HSE06+rVV10 on r²SCAN+rVV10 geometries gives Re on free-standing 1L h-BN with a V_B whose 3 under-coordinated rim atoms are replaced by O (remark: the same calculation in r2SCAN+rVV10 missed its lab check) an energy relative to an adatom on the pristine sheet (at its deepest site) of 0.10 eV.

rev-vdW-DF2 on r²SCAN+rVV10 geometries predicts that one Re atom on free-standing monolayer graphene with three missing atoms forming a trivacancy (remark: the same calculation in r2SCAN+rVV10 missed its lab check) has an energy relative to an adatom on the pristine sheet (at its deepest site) of -9.24 eV and an energy relative to an adatom on the pristine sheet (at the transition state for passing through) of -8.88 eV.

HSE06+rVV10 on r²SCAN+rVV10 geometries predicts that Re adatom on free-standing 1L 1H-MoS2 with a V_Mo + 3V_S defect complex of adjacent sites, cut from the upper face (remark: the same calculation in r2SCAN+rVV10 missed its lab check) has an energy relative to an adatom on the pristine sheet (at its deepest site) of -6.64 eV.